## ordered Sn0.75Si0.25C in No. 215, +1.5% equibiaxial strain in (001), other strain components zero
DFT (PBEsol) results
lowest zone-center optical phonon frequency (negative if imaginary): 137.9 1/cm
mean electronic dielectric constant ε∞: 9.581
long-wavelength index of refraction (isotropic average): 3.095